First-principles data

* V2TaNb2C5 (space group C2/m), (110) surface, 11.6 Å film: PBEsol surface energy 3.34 J/m²
* InBSb₂ (space group P3m1), (112̄0) slab, 4.0 Å thick: r²SCAN+D3(BJ) (remark: doubtful: it includes the strain energy of another functional's geometry) surface energy 0.32 J/m²
* ScPt₂Si (space group Cmcm), (110) slab, 6.9 Å thick: PBEsol surface energy 2.18 J/m²
* Cs₂LiCrBr₆ (space group P3̄m1), (101̄0) slab, 6.4 Å thick: PBEsol surface energy 0.10 J/m²
* TiNb₃C₂N₂ (space group I4/mmm), (100) slab, 10.9 Å thick: HSE06 (remark: doubtful: it includes the strain energy of another functional's geometry) surface energy 1.44 J/m²
* PtNi₂Ga (space group I4̄m2), (100) slab, 5.6 Å thick: HISS (remark: doubtful: it includes the strain energy of another functional's geometry) surface energy 1.97 J/m²
* Rh₃GeBi₂ (space group Cmc2₁), (010) slab, 10.1 Å thick: r2SCAN (remark: doubtful: the cell, or its vacuum, may be too small for this result) surface energy 0.95 J/m²
* Sc₄WRu₅ (space group P4/mmm), (110) slab, 6.6 Å thick: HSE06 (remark: doubtful: it includes the strain energy of another functional's geometry) surface energy 2.34 J/m²
* Y₆AlSb₂ (space group P6̄2m), (101̄0) slab, 14.1 Å thick: HSE06 (remark: doubtful: it includes the strain energy of another functional's geometry) surface energy 0.84 J/m²
* Cd₂SPo (space group I4̄2d), (110) slab, 8.9 Å thick: revTPSS (remark: doubtful: it includes the strain energy of another functional's geometry) surface energy 0.22 J/m²
* Sc₆MnGa₅ (space group Immm), (001) slab, 20.8 Å thick: r2SCAN surface energy 1.31 J/m²
* Al₅P₃Sb₂ (space group Imm2), (100) slab, 6.1 Å thick: r²SCAN+rVV10 (remark: doubtful: it includes the strain energy of another functional's geometry) surface energy 0.96 J/m²